Simulation summary

## Rb2Na2CmO4 [#12]
r²SCAN results
energy above hull: 4 meV/atom
cohesive energy: 4.02 eV/atom
density: 5.27 g/cm³
net moment: 0.00 μB per formula unit
formation energy with spin-orbit coupling: -1.957 eV/atom